dried non-crystalline SiO2 with strained, surface-exposed Si and free OH at an areal density of 1.4 nm⁻², C atom (bonded to 3 H and C; one of 4 alike) of intact adsorbed Zr(NEtMe)4, 0.69 nm⁻² coverage | r2SCAN ΔSCF on r2SCAN+rVV10 geometries (remark: its lab check passed, but had no case like this; one small patch, and a learned potential made the glass; the surface is metastable, as it has a lower form; at best metastable, as a reacted form is lower) | core-level C 1s binding energy (from the vacuum level of the adsorbate-free surface, calibrated to one measured line) 290.16 eV